Computed values

* Al5GaP6 in R3, V_P⁰ (site 2 of 4), 48-atom supercell: GW (G₀W₀@r2SCAN) calculated widest gap near the Fermi level 1.413 eV, calculated gap between filled and empty levels 0.700 eV